Calculated properties

We ran r2SCAN+rVV10 with HSE06 band edges on 1L-Bi2Se3/1L-HfS2 and found that its electron barrier from the lower sheet into the upper is -0.561 eV. We ran r2SCAN+rVV10 with HSE06 band edges on 1L-WSeS/1L-ZrSe2 and found that its electron barrier from the lower sheet into the upper is 0.894 eV. When 1L-PtTeSe/1L-PtS2 is calculated with r2SCAN+rVV10 with HSE06 band edges, the electron barrier from the lower sheet into the upper is -0.243 eV. We ran r2SCAN+rVV10 with HSE06 band edges on 1L-TeO2/1L-In2Se3-oct and found that its electron barrier from the lower sheet into the upper is 2.45 eV. We ran r2SCAN+rVV10 with HSE06 band edges on ZrSSe on PdS2 and found that its electron barrier from the lower sheet into the upper is -0.901 eV. When 1L-MoSe2/1L-Mo0.25W0.75S2 is calculated with r2SCAN+rVV10 with HSE06 band edges, the electron barrier from the lower sheet into the upper is 0.0855 eV. We ran r2SCAN+rVV10 with HSE06 band edges on 1L-WSTe/1L-ZrS2 (remark: unreliable, as it has next to no gap) and found that its electron barrier from the lower sheet into the upper is 1.45 eV. When ZrSe2 on SiH is calculated with r2SCAN+rVV10 with HSE06 band edges, the electron barrier from the lower sheet into the upper is -2.29 eV. We ran r2SCAN+rVV10 with HSE06 band edges on 1L-MoS2/1L-WSeS and found that its electron barrier from the lower sheet into the upper is -0.159 eV. When 1L-phosphorene/1L-WSi2N4 is calculated with r2SCAN+rVV10 with HSE06 band edges, the electron barrier from the lower sheet into the upper is -0.858 eV. When MoSTe on PtTeSe is calculated with r2SCAN+rVV10 with HSE06 band edges (remark: unreliable, as it has next to no gap), the electron barrier from the lower sheet into the upper is 1.03 eV. When 1L-PtTe2/1L-WS2 is calculated with r2SCAN+rVV10 with HSE06 band edges, the electron barrier from the lower sheet into the upper is -0.140 eV. We ran r2SCAN+rVV10 with HSE06 band edges on 1L-HfS2/1L-MoTeS and found that its electron barrier from the lower sheet into the upper is -0.111 eV. When MoTe2 on WTe2 is calculated with r2SCAN+rVV10 with HSE06 band edges, the electron barrier from the lower sheet into the upper is -0.0909 eV. We ran r2SCAN+rVV10 with HSE06 band edges on In2Se3-oct on WSSe (remark: unreliable, as it has next to no gap) and found that its electron barrier from the lower sheet into the upper is -1.76 eV. When GaS on GaSe is calculated with r2SCAN+rVV10 with HSE06 band edges, the electron barrier from the lower sheet into the upper is -0.189 eV.